- Mg3ZnSTe3 (space group R3m): PET-OMAD-S (machine-learned potential) second-order elastic constant C44 13.59 GPa, polycrystalline Poisson's ratio ν (Hill average) 0.343, aggregate compressional wave velocity VP 3.949 km/s, polycrystalline shear wave velocity 1.931 km/s, θD from the mean sound velocity 210.1 K